Calculated properties

At the SOGGA level, In<sub>4</sub>AsPSb<sub>2</sub> [No. 82] shows an atomic volume of 30 Å^3/atom. According to r2SCAN+SOC, ScW<sub>5</sub> [No. 10] has an atomic volume of 16 Å^3/atom.